Simulation summary

A neutral H interstitial in θ-Al2O3 (C2/m) (30-atom cell) was studied in BLYP, where its calculated HOMO-LUMO energy gap ΔE<sub>HL</sub> equals 1.271 eV.

Within GGA-PBE, ordered Mo<sub>0.5</sub>W<sub>0.5</sub>SiO<sub>4</sub> (Immm, no. 71) (remark: doubtful: it includes the strain energy of another functional's geometry) is found to have a formation energy referenced to the Cmmm phases of MoSiO<sub>4</sub> and WSiO<sub>4</sub> of -11.37 meV atom⁻¹.

A (010) film of CaZrSi2 (about 8 Å thick (on the ordered crystal's own axes)) was studied in revPBE, where its work function equals 3.5 eV.

Within GGA-PBE, a neutral O vacancy defect (Va<sub>O</sub>) (site 6 of 8) in Ti<sub>3</sub>VO<sub>8</sub> (Pm, no. 6) (24-atom cell) is found to have a mean radial shift ⟨Δr⟩ of the defect's first neighbours (negative if inward) of 0.197 angstrom and a maximum displacement of a host atom from its unrelaxed position of 0.471 angstrom.

A substitutional Nb impurity at the Mo site (Nb<sub>Mo</sub>) in C15 ZrMo<sub>2</sub> (25% Nb) was studied in r²SCAN, where its lattice parameter a equals 7.661 angstrom, its average of the 6 shortest interatomic distances from the doping site equals 2.726 angstrom and its lattice volume change on a per-atom basis equals 2.369 %.

Within r²SCAN, TaVC2 (R-3m) is found to have a density of states within about 0.2 eV of the Fermi energy of 0.389 states/eV per atom and an average band velocity magnitude at E<sub>F</sub> of 5.086 10⁵ m/s.

A two-dimensional crystal of PbGeO<sub>2</sub> (Pc, no. 7) (1 layer) was studied in LDA, where its cleaving energy equals 0.3 J/m^2.

Within optB88-vdW, a two-dimensional crystal of MnBi<sub>2</sub>Te<sub>4</sub> (R-3m, no. 166) (2 layers) is found to have a maximum site-projected spin moment of 4.352 μB.

A sheet of W3Te5Se was studied in r²SCAN (remark: doubtful: the cell and its end members may not have kept one structure), where its enthalpy of mixing from the two-dimensional end members WTe<sub>2</sub> and WSe<sub>2</sub> of the same structure type equals 8.131 meV atom⁻¹.

Within HSE06@PBE, the (100) orthorhombic magnesium germanium nitride surface (11.1 Å film) is found to have an electron affinity (EA) of 3.2 eV.

the (11-20) ZrMoP<sub>2</sub> surface (P-6m2, no. 187) (6.6 Å film) was studied in GGA-PBE, where its density of states within about 0.2 eV of the Fermi energy equals 0.710 states/eV per atom.

the (010) IrPtSi<sub>2</sub> surface (P2<sub>1</sub>/m, no. 11) (3.6 Å film) was studied in GGA-PBE, where its work function equals 4.7 eV.

Within GGA-PBE, the (100) ordered NiGe<sub>0.5</sub>Si<sub>0.5</sub> surface (P2<sub>1</sub>, no. 4) (9.3 Å film) is found to have a work function of 4.6 eV.

Within GGA-PBEsol, HfGe<sub>2</sub>Si<sub>3</sub>N<sub>8</sub> (Cm, no. 8) (remark: doubtful: the cell and its end members may not have kept one structure) is found to have a formation energy referenced to the Imm2 phases of Ge<sub>3</sub>Si<sub>3</sub>N<sub>8</sub> and Hf<sub>3</sub>Si<sub>3</sub>N<sub>8</sub> of 72.82 meV atom⁻¹.

A substitutional As impurity at the S site (As<sub>S</sub>) in cadmium sulfide (Imm2, no. 44) (under +0.75% of biaxial strain in the (110) plane, 25% As) was studied in GGA-PBEsol, where its lattice parameter a equals 4.163 angstrom, its length of lattice vector b equals 4.155 angstrom, its lattice constant c equals 5.877 angstrom, its average of the 4 shortest interatomic distances from the doping site equals 2.581 angstrom and its lattice volume change on a per-atom basis equals 1.657 %.

Within GGA-PBEsol, the (001) indium monoselenide surface (Pnnm, no. 58) (8.3 Å film) is found to have an ionisation energy of 5.4 eV.

A film, in (100) orientation, of RbGaF<sub>4</sub> (about 7 Å thick (on the ordered crystal's own axes), with Br for the outermost F) was studied in HSE06@PBE, where its ionisation energy equals 7.8 eV.

Within GGA-PBEsol, the (111) Cu3Au-type PtCu<sub>3</sub> surface (10.8 Å film) is found to have a work function of 5.1 eV.

Within GGA-PBE, a substitutional W impurity at the Mo site (W<sub>Mo</sub>) in wulfenite (lead molybdate) (1 in 4) (remark: doubtful: it includes the strain energy of another functional's geometry) is found to have a substitutional energy of -0.4 eV.

the (11-20) SiTiN<sub>2</sub> surface (R-3m, no. 166) (8.3 Å film) was studied in GGA-PBEsol, where its work function equals 4.2 eV.

Within PBE0@PBE, ordered In<sub>0.5</sub>Al<sub>0.5</sub>N (P3m1, no. 156) is found to have a calculated E<sub>gap</sub> of 2.5 eV. When In0.5Al0.5N (alloy, wurtzite, P63mc) is measured, the optical gap is 2.56 eV (film, sputtered on sapphire, degenerate n-type 10^20-10^21 cm-3, Burstein-Moss shifted).

Ti<sub>3</sub>Co<sub>3</sub>SiGe<sub>2</sub> (P-6, no. 174) was studied in LDA, where its calculated E<sub>gap</sub> equals 0.0 eV.

A two-dimensional crystal of MoReS<sub>4</sub> (Cc, no. 9) (2 layers) was studied in rev-vdW-DF2, where its work function equals 4.6 eV.

Within vdW-DF, ordered Zn<sub>0.5</sub>Cd<sub>0.5</sub>O (P-4m2, no. 115) (remark: doubtful: the cell and its end members may not have kept one structure) is found to have a formation energy referenced to the F-43m phases of ZnO and CdO of 27.11 meV atom⁻¹.

A substitutional Ag impurity at the Mg site (Ag<sub>Mg</sub>) in MgRuSn<sub>4</sub> (I4/mcm, no. 140) (1 in 4) was studied in BLYP, where its density of states within about 0.4 eV of the Fermi energy equals 0.253 states/eV per atom.

Within PBE+rVV10L, the (0001) C40 niobium digermanide surface (4.5 Å film) (remark: doubtful: it includes the strain energy of another functional's geometry) is found to have a specific surface energy of 1.8 J/m^2.

Within GGA-PBE, the (100) surface of CeGa2Al2 (I4/mmm) (4.2 Å film) is found to have a specific surface energy of 1.0 J/m^2.

Within SevenNet-l3i5 (machine-learned potential), the (11-20) MnNiTe<sub>2</sub> surface (R-3m, no. 166) (3.8 Å film) is found to have a specific surface energy of 0.4 J/m^2.

Within LDA, a neutral Te vacancy defect (Vac<sub>Te</sub>) (3-fold site) in a sheet of GeSb<sub>2</sub>Se<sub>2</sub>Te<sub>2</sub> (28-atom cell) (remark: doubtful) is found to have an electron affinity (EA) of 4.4 eV.

Within RPBE, a neutral Al-on-Au antisite in AuAlO2 (R-3m) (28-atom cell) is found to have a density of states within about 0.4 eV of the Fermi energy of 0.096 states/eV per atom.

InGaS2 (R3m) was studied in PBE+D3(BJ), where its lattice parameter a equals 3.721 angstrom, its lattice constant c equals 23.59 angstrom, its volumetric mass density equals 4.379 g/cc, its nearest-neighbor distance averaged over all atoms equals 2.440 angstrom and its mean layer spacing equals 7.862 angstrom.

Within GGA-PBEsol, the (001) surface of GeSiO4 (C2) (12.7 Å film) is found to have an electron affinity (EA) of 5.1 eV.